Within DD-PBE0 on HSE06 geometries, substitutional Ti on the Si site paired with substitutional Al on the Si site in β-silicon nitride (charge 0, spin 1/2, about C1 symmetry, nucleus: N with 3 Si at 1.74 to 1.76 Å, 2.8 Å from the atom with the most spin) is found to have a ¹⁴N isotropic hyperfine coupling constant of 7.91 MHz, a ¹⁴N anisotropic hyperfine constant b (A∥ = a + 2b) of 6.72 MHz, a ¹⁴N quadrupole coupling constant e²qQ/h of -1.20 MHz and a ∫(ρ↑ − ρ↓) dV over the atom's Voronoi cell of 0.118 electrons. Within DD-PBE0 on HSE06 geometries, Ga on Al's site next to S on N's site in wurtzite AlN (space group P63mc) (charge 0, spin 1/2, about Cs symmetry, nucleus: N with 3 Al at 1.85 to 1.89 Å and 1 Ga at 1.96 Å, 1.96 Å from the atom with the most spin, mean of 2 alike) is found to have a ¹⁴N isotropic hyperfine coupling constant of 48.7 MHz, a ¹⁴N anisotropic hyperfine constant b (A∥ = a + 2b) of 3.97 MHz, a ¹⁴N quadrupole coupling constant e²qQ/h of 0.95 MHz and a ∫(ρ↑ − ρ↓) dV over the atom's Voronoi cell of 0.091 electrons. Within DFT-HSE06, C on B's site next to Mg on B's site in h-BN (space group P63/mmc) (at the measured lattice, charge -1, spin 1/2, about C1 symmetry, nucleus: N with 1 C at 1.43 Å and 2 B at 1.44 to 1.51 Å, 1.43 Å from the atom with the most spin) (remark: this charge is never the stable one) is found to have a ¹⁴N isotropic hyperfine coupling constant of -5.79 MHz, a ¹⁴N anisotropic hyperfine constant b (A∥ = a + 2b) of 0.38 MHz, a ¹⁴N quadrupole coupling constant e²qQ/h of 2.33 MHz, an asymmetry parameter of the electric-field-gradient (EFG) tensor of 0.20, a ∫(ρ↑ − ρ↓) dV over the atom's Voronoi cell of 0.012 electrons and a PAW-sphere s spin population of the atom of -0.002 electrons. Substitutional Mg on the Ga site paired with substitutional Cd on the Ga site in hexagonal gallium nitride (charge 0, spin 1, about Cs symmetry, nucleus: N with 3 Ga at 1.95 to 1.96 Å and 1 Cd at 2.21 Å, 3.61 Å from the atom with the most spin) was studied in DFT-HSE06, where its ¹⁴N isotropic hyperfine coupling constant equals 8.18 MHz, its ¹⁴N anisotropic hyperfine constant b (A∥ = a + 2b) equals 11.4 MHz, its ¹⁴N quadrupole coupling constant e²qQ/h equals 3.26 MHz, its asymmetry parameter of the electric-field-gradient (EFG) tensor equals 0.10, its ∫(ρ↑ − ρ↓) dV over the atom's Voronoi cell equals 0.481 electrons and its PAW-sphere s spin population of the atom equals 0.012 electrons. Antisite N on the O sublattice paired with antisite N on the O sublattice in sinoite (disilicon dinitride oxide) (charge -1, spin 1/2, about Cs symmetry, nucleus: N with 2 Si at 1.62 Å, part of the defect, 4.02 Å from the atom with the most spin) was studied in PBEsol on HSE06 geometries (remark: this charge is never the stable one), where its ¹⁴N isotropic hyperfine coupling constant equals 8.86 MHz, its ¹⁴N anisotropic hyperfine constant b (A∥ = a + 2b) equals 3.85 MHz, its ¹⁴N quadrupole coupling constant e²qQ/h equals 0.46 MHz and its ∫(ρ↑ − ρ↓) dV over the atom's Voronoi cell equals 0.086 electrons. Within DD-PBE0 on HSE06 geometries, substitutional Y on the Ti site paired with substitutional N on the O site in anatase titanium dioxide (charge +1, spin 1/2, about Cs symmetry, nucleus: N with 1 O at 1.34 Å, 2 Ti at 1.98 to 2.13 Å and 1 Y at 2.42 Å, part of the defect and with the most spin) is found to have a ¹⁴N isotropic hyperfine coupling constant of 20.9 MHz, a ¹⁴N anisotropic hyperfine constant b (A∥ = a + 2b) of 34.4 MHz and a ∫(ρ↑ − ρ↓) dV over the atom's Voronoi cell of 0.660 electrons. N on O's site next to a vacancy of Al in theta-Al2O3 (space group C2/m) (charge +1, spin 1/2, on the Al site with 4 O at a mean 1.77 Å and the O site with 3 Al at a mean 1.83 Å, about C1 symmetry, nucleus: N with 1 O at 1.20 Å, part of the defect and with the most spin) was studied in r2SCAN on HSE06 geometries (remark: in a test radical the isotropic part was over 25% off the all-electron value), where its ¹⁴N isotropic hyperfine coupling constant equals 34.9 MHz and its ¹⁴N anisotropic hyperfine constant b (A∥ = a + 2b) equals 44.6 MHz. Substitutional N on the O site paired with substitutional C on the O site in orthorhombic hafnium oxide (space group Pca2_1, No. 29) (charge 0, spin 1/2, on the O site with 4 Hf at a mean 2.18 Å and the O site with 4 Hf at a mean 2.18 Å, about C1 symmetry, nucleus: N with 1 C at 1.45 Å and 4 Hf at 2.13 to 2.53 Å, part of the defect, 1.45 Å from the atom with the most spin) was studied in r2SCAN on HSE06 geometries (remark: the electron may be partly the host's own; in a test radical the isotropic part was over 25% off the all-electron value), where its ¹⁴N isotropic hyperfine coupling constant equals 8.28 MHz and its ¹⁴N anisotropic hyperfine constant b (A∥ = a + 2b) equals 7.08 MHz. Within PBEsol on HSE06 geometries, substitutional N on the O site paired with substitutional N on the O site in baddeleyite (zirconia) (charge +3, spin 1/2, on the O site with 3 Zr at a mean 2.09 Å and the O site with 3 Zr at a mean 2.09 Å, about C1 symmetry, nucleus: N with 1 N at 1.18 Å and 3 Zr at 2.36 to 2.86 Å, part of the defect and with the most spin, mean of 2 alike) is found to have a ¹⁴N isotropic hyperfine coupling constant of 2.33 MHz, a ¹⁴N anisotropic hyperfine constant b (A∥ = a + 2b) of 18.5 MHz, a ¹⁴N quadrupole coupling constant e²qQ/h of 3.60 MHz and a ∫(ρ↑ − ρ↓) dV over the atom's Voronoi cell of 0.356 electrons. Within r2SCAN on HSE06 geometries, substitutional N on the O site paired with substitutional Ca on the Y site in cubic yttrium oxide (space group Ia-3, No. 206) (charge +1, spin 1/2, on the Y site with 6 O at a mean 2.28 Å, about C1 symmetry, nucleus: N with 1 O at 1.39 Å, 1 Ca at 2.36 Å and 2 Y at 2.45 to 2.61 Å, part of the defect and with the most spin) (remark: in a test radical the isotropic part was over 25% off the all-electron value) is found to have a ¹⁴N isotropic hyperfine coupling constant of 45.6 MHz and a ¹⁴N anisotropic hyperfine constant b (A∥ = a + 2b) of 35.4 MHz. N on O's site next to Sc on Hf's site in HfZrO4 (space group Pc) (polar orthorhombic phase, Hf and Zr in alternate (001) planes, charge +3, spin 1/2, on the O site with 2 Hf and 1 Zr at a mean 2.11 Å, about C1 symmetry, nucleus: N with 2 O at 1.34 to 1.35 Å, 1 Sc at 2.29 Å and 1 Hf at 2.30 Å, part of the defect and with the most spin) was studied in PBEsol on HSE06 geometries, where its ¹⁴N isotropic hyperfine coupling constant equals 17.1 MHz, its ¹⁴N anisotropic hyperfine constant b (A∥ = a + 2b) equals 29.7 MHz, its ¹⁴N quadrupole coupling constant e²qQ/h equals 4.51 MHz and its ∫(ρ↑ − ρ↓) dV over the atom's Voronoi cell equals 0.498 electrons. Within r2SCAN on HSE06 geometries, N on P's site next to S on P's site in zinc-blende GaP (space group F-43m) (charge 0, spin 1/2, about Cs symmetry, nucleus: N with 4 Ga at 2.03 to 2.05 Å, part of the defect, 2.05 Å from the atom with the most spin) (remark: this charge is never the stable one; in a test radical the isotropic part was over 25% off the all-electron value) is found to have a ¹⁴N isotropic hyperfine coupling constant of 146 MHz and a ¹⁴N anisotropic hyperfine constant b (A∥ = a + 2b) of 1.43 MHz. Within DD-PBE0 on HSE06 geometries, substitutional N on the O site paired with substitutional In on the Sn site in rutile tin dioxide (charge +3, spin 1/2, about C1 symmetry, nucleus: N with 2 O at 1.34 to 1.36 Å and 1 In at 2.29 Å, part of the defect and with the most spin) is found to have a ¹⁴N isotropic hyperfine coupling constant of 40.1 MHz, a ¹⁴N anisotropic hyperfine constant b (A∥ = a + 2b) of 37.3 MHz, a ¹⁴N quadrupole coupling constant e²qQ/h of 4.91 MHz and a ∫(ρ↑ − ρ↓) dV over the atom's Voronoi cell of 0.601 electrons. Fe on Ga's site next to N on O's site in beta-Ga2O3 (space group C2/m) (charge +1, spin 5/2, on the Ga site with 6 O at a mean 2.00 Å and the O site with 3 Ga at a mean 1.87 Å, about Cs symmetry, nucleus: N with 1 O at 1.51 Å, 2 Ga at 1.96 Å and 1 Fe at 2.09 Å, part of the defect, 2.09 Å from the atom with the most spin) was studied in DFT-HSE06, where its ¹⁴N isotropic hyperfine coupling constant equals 8.72 MHz, its ¹⁴N anisotropic hyperfine constant b (A∥ = a + 2b) equals 1.33 MHz, its ¹⁴N quadrupole coupling constant e²qQ/h equals 8.23 MHz, its asymmetry parameter of the electric-field-gradient (EFG) tensor equals 0.06, its ∫(ρ↑ − ρ↓) dV over the atom's Voronoi cell equals 0.102 electrons and its PAW-sphere s spin population of the atom equals 0.014 electrons.